Computed values

layered hexagonal (held flat) AlN with Mg on 8.33% of the cation sites and Si on 8.33% of the cation sites, clamped to the wurtzite phase's (0001) plane at -3% biaxial strain, one quasi-random Al40Mg4Si4N48 cell by r2SCAN+rVV10 => average effective coordination number of N 3.2, mean interatomic distance from N to its bonded neighbors 1.762 Å
rock-salt GaN co-doped with 12.5 at.% Be and 12.5 at.% Sn (cation basis), fully relaxed, single Ga36Be6Sn6N48 SQS by r2SCAN+rVV10 => average effective coordination number of N 4.7, mean interatomic distance from N to its bonded neighbors 2.033 Å